Computed values

Within r2SCAN meta-GGA, Cu2Ge(PO4)2(OH)2·4H2O (P21/c) is found to have a rms displacement at 298 K (Cu, a) of 0.085 Å, a rms displacement at 298 K (Cu, b) of 0.114 Å, a rms displacement at 298 K (Cu, c) of 0.086 Å, a rms displacement at 298 K (Ge, a) of 0.067 Å, a rms displacement at 298 K (Ge, b) of 0.091 Å and a rms displacement at 298 K (Ge, c) of 0.072 Å.
Ca2 O8 Pd3 (C2/m) was studied in r2SCAN meta-GGA, where its rms displacement at 298 K (O, a) equals 0.083 Å, its rms displacement at 298 K (O, b) equals 0.079 Å and its rms displacement at 298 K (O, c) equals 0.082 Å.
FeCo6Al5 (Cmmm) was studied in r2SCAN meta-GGA, where its rms displacement at 298 K (Fe, a) equals 0.059 Å, its rms displacement at 298 K (Fe, b) equals 0.059 Å, its rms displacement at 298 K (Fe, c) equals 0.057 Å, its rms displacement at 298 K (Co, a) equals 0.060 Å, its rms displacement at 298 K (Co, b) equals 0.060 Å and its rms displacement at 298 K (Co, c) equals 0.058 Å.
Within r2SCAN meta-GGA, α-Ti (P63/mmc) is found to have a rms displacement at 298 K (Ti, c) of 0.083 Å and a rms displacement at 298 K (Ti, perpendicular to c) of 0.082 Å.
Within r2SCAN meta-GGA, Ga2 Sc1 (Imma) is found to have a rms displacement at 298 K (Sc, a) of 0.084 Å, a rms displacement at 298 K (Sc, b) of 0.073 Å, a rms displacement at 298 K (Sc, c) of 0.086 Å, a rms displacement at 298 K (Ga, a) of 0.081 Å, a rms displacement at 298 K (Ga, b) of 0.099 Å and a rms displacement at 298 K (Ga, c) of 0.089 Å.
Within r2SCAN meta-GGA, Ca2 O8 Sn2 Ti1 (C2/m) is found to have a rms displacement at 298 K (Sn, a) of 0.075 Å, a rms displacement at 298 K (Sn, b) of 0.059 Å, a rms displacement at 298 K (Sn, c) of 0.069 Å, a rms displacement at 298 K (O, a) of 0.080 Å, a rms displacement at 298 K (O, b) of 0.078 Å and a rms displacement at 298 K (O, c) of 0.084 Å.
Ca3 Ga4 O9 (Cmm2) was studied in r2SCAN meta-GGA, where its rms displacement at 298 K (O, a) equals 0.098 Å, its rms displacement at 298 K (O, b) equals 0.096 Å and its rms displacement at 298 K (O, c) equals 0.084 Å.
Ba1 Ga2 Se2 Te2 (Cccm) was studied in r²SCAN+rVV10, where its rms displacement at 298 K (Ba, a) equals 0.151 Å, its rms displacement at 298 K (Ba, b) equals 0.109 Å, its rms displacement at 298 K (Ba, c) equals 0.128 Å, its rms displacement at 298 K (Ga, a) equals 0.097 Å, its rms displacement at 298 K (Ga, b) equals 0.131 Å and its rms displacement at 298 K (Ga, c) equals 0.125 Å.